DFT results

Formula; Space group; System; Method; Remark; Result
ZrV₄C₄; I4/m, #87; -; DFT-PBEsol; -; ΔH_f -0.6 eV per atom
Nb₅Al₃B; P6₃/mcm, #193; compare: mixture; DFT (LDA); -; "LDA equilibrium volume 15.26 Å³ per atom; LDA-calculated formation enthalpy ΔH_f at 0 K -0.401 eV per atom"
Cs₅CoCl₄F₄; P4/mmm, #123; -; r²SCAN+U; -; ΔH_f -2.4 eV per atom
Li2MgHfO4; I-4m2; -; r²SCANh; -; "calculated E_g^dir 5.25 eV; calculated E_g^SOC 5.07 eV; volumetric mass density 5.98 g/cm³; energy relative to competing phases 13 meV atom⁻¹"
LaTeBr; P4/nmm, #129; -; r²SCAN+D4; -; volume per atom 31 Å³ per atom
ordered In₀.₅Al₀.₅Se; I4/mcm, #140; -; r²SCAN+rVV10; -; magnetic moment 0.0 μ_B/atom
NaAg₃Te; P3̄, #147; -; r²SCAN+rVV10; -; magnetic moment 0.0 μ_B/atom
RbCrCl₃; P4/mbm, #127; double counting: following, kelvin: 600; PBEsol+DMFT at 600 K, paramagnetic; -; "paramagnetic bandgap E_g calculated with DMFT 0.8 eV; largest long-lived local moment along one axis in paramagnetic DMFT 3.9 Bohr magnetons; maximum instantaneous local moment along a single axis (DMFT) 3.99 Bohr magnetons"
RbTl4Br5; R-3m; -; DFT-HSE06; -; calculated E_g^dir 3.15 eV
K₂GeV₃O₁₀; Pna2₁, #33; -; r²SCAN+U; the magnetic order is undecided; magnetic moment 0.0 μ_B/atom
NaLu2HF6; Cm; -; DFT-r2SCAN; -; magnetic moment 0.0 μ_B/atom
MgCuAu₈; P4/m, #83; -; DFT-r2SCAN; -; bulk elastic modulus 142 GPa
CuCd₂(PO₄)₂; P1̄, #2; -; DFT-PBE; -; "maximum local magnetic moment 0.62 Bohr magnetons; magnetization 0.00 T; energy change from FM to the most stable non-FM ordering -1 meV per magnetic atom"
K₃NiF₆; I4/mmm, #139; -; r²SCAN+U; the magnetic order is undecided; "maximum local magnetic moment 0.89 Bohr magnetons; magnetization 0.07 T; energy change from FM to the most stable non-FM ordering 0.0 meV per magnetic atom"
Zr4BeC4; P3m1; -; DFT-r2SCAN; -; calculated electronic band gap 0.0 eV
clinopyroxene CaCoSi₂O₆; -; -; r²SCAN+rVV10; -; ΔH_f -2.8 eV per atom
Sr(N₃)₂; C2/c, #15; -; DFT-r2SCAN; -; magnetic moment 0.0 μ_B/atom
NiAlO3; R3; -; r²SCAN+rVV10; -; "volumetric mass density 5.10 g/cm³; energy relative to competing phases 13 meV atom⁻¹; crystal binding energy relative to isolated atoms 5.67 eV per atom"
Sb₄As₂Te₃; P3̄m1, #164; -; r²SCAN+rVV10; -; ΔH_f 0.0 eV per atom
FePdF₅; Pnna, #52; -; DFT-r2SCAN; -; magnetic moment 0.0 μ_B/atom
EuMgF₄; Cmcm, #63; -; DFT-r2SCAN; -; volume per atom 13 Å³ per atom
Mo₂FeB; Cmcm, #63; -; DFT-r2SCAN; -; volume per atom 12 Å³ per atom
BaCa₂MgSi₂O₈; P3̄, #147; -; DFT-r2SCAN; -; "volumetric mass density 4.08 g/cm³; energy relative to competing phases -11 meV atom⁻¹; crystal binding energy relative to isolated atoms 6.12 eV per atom"
Th₂Te; P4/nmm, #129; -; r²SCAN+rVV10; -; "shear modulus 18.2 GPa; tensile modulus 50.8 GPa"